When Pd4Pt4Ag (space group No. 139) is calculated with rev-vdW-DF2 (remark: doubtful: it includes the strain energy of another functional's geometry), the mixing energy relative to Pt8Ag and Pd8Ag in the I4/mmm structure is -17.77 meV/atom.